crystal & system & theory & remark & binding energy (positive if bound) relative to a free Cl atom (charge 0 before and after) [eV] & binding energy (positive if bound) relative to a free Cl atom (Fermi level at the VBM of In0.5Ga0.5As) [eV] & binding energy (positive if bound) relative to a free Cl atom (Fermi level at mid-gap of In0.5Ga0.5As) [eV] & binding energy (positive if bound) relative to a free Cl atom (Fermi level at the CBM of In0.5Ga0.5As) [eV] \\
\hline
near-interface Ga dangling bond (three As neighbours) with an extra Cl, Al$_2$O$_3$ on In$_{0.5}$Ga$_{0.5}$As(110) & 1.1 Å into the In0.5Ga0.5As from interface 1, the upper (110) face of In0.5Ga0.5As against Al2O3 & HSE & one site in one model; the site was built around H, so may be tight; a lower structure may be missing; the passivant also bonds to other atoms; not checked against measurements & 3.65 & 2.63 & 2.89 & 3.15 \\